[MACE-MPA-0 (machine-learned potential)] PtAs2 (Pa-3): polycrystalline longitudinal elastic wave velocity vl = 4.772 km/s, transverse wave speed cT in a polycrystalline solid = 2.621 km/s, Debye temperature ΘD from the average sound velocity = 329.6 K; vs measured: Debye temperature 325 K (approximate)
[DFT-PBE] VO2 (vanadium dioxide) (P42/mnm, no. 136), lattice parameters set to NbO2 values: mean NN distance = 1.943 angstrom, average V-site bond length (6 nearest neighbors) = 2.037 angstrom